r2SCAN+rVV10 predicts that LaHfSbO5 (P21/c) has a ΔHf of -3.1 eV/atom.

r2SCAN+rVV10 gives Sb₄As₂Te₃ (C2/m) a volume of 29 Å3/atom.